Calculated properties

In4Se3S (space group R3m), neutral In vacancy (site 4 of 4), 32-atom cell, from the pure elements
functional: HSE06+D3(BJ)
remark: doubtful: it includes the strain energy of another functional's geometry
defect formation energy: 3.08 eV

Bi2 In2 Te5 (space group P3̄m1), point defect Zn_In, site fraction 1/8
functional: MACE-MPA-0 (machine-learned potential)
remark: doubtful: it includes the strain energy of another functional's geometry
substitution energy: -0.31 eV